formula; space group; case; functional; result
BaCaHg₂Ge₂; P3̄m1, no. 164; 1/1 superlattice; PET-MAD-S 1.6 (machine-learned potential); "G_Hill 28.97 GPa; VRH Young's modulus 71.83 GPa; highest Γ-point phonon frequency of the simulation cell 176.4 cm⁻¹; Voigt-Reuss-Hill Poisson ratio ν_VRH 0.240; longitudinal wave velocity of the polycrystalline aggregate 3.366 km s⁻¹; transverse acoustic velocity vT in polycrystalline form 1.969 km s⁻¹"
Pd₂AlGa; P4/mmm, no. 123; 1/1 superlattice; r2SCAN; "density of states within about 0.4 eV of the Fermi energy 0.331 states/eV per atom; G_Hill 42.06 GPa; VRH Young's modulus 116.2 GPa; Voigt-Reuss-Hill Poisson ratio ν_VRH 0.381; longitudinal wave velocity of the polycrystalline aggregate 4.945 km s⁻¹; transverse acoustic velocity vT in polycrystalline form 2.166 km s⁻¹"